## huntite (CaMg$_{3}$(CO$_{3}$)$_{4}$)
r2SCAN results
formation enthalpy: -2.26 eV/atom
measured: formation enthalpy -4529.6 kJ/mol (huntite, 298.15 K)